| crystal | case | method | remark | result |
|---|---|---|---|---|
| oxygen interstitial close to the amorphous HfO$_2$/amorphous SiO$_2$ interface | 1.0 Å into the amorphous HfO2 from interface 2, bonded to 2 Hf + 1 O at charge +2, bonded to 2 Hf + 1 Si at charge -2 | HSE06 hybrid DFT | one site in one model; this method missed its lab check | isotropic O-17 hyperfine coupling of the atom with the most spin (charge state +1) -61.4 MHz |
| Zn replacing Hf near the interface of an amorphous HfO$_2$ layer on amorphous InGa$_3$Zn$_2$O$_8$ | 5.6 Å into the amorphous HfO2 from interface 2, at a site bonded to 7 O | HSE06 hybrid DFT | one site in one model; this method missed its lab check | isotropic O-17 hyperfine coupling of the atom with the most spin (charge state -1) -57.4 MHz |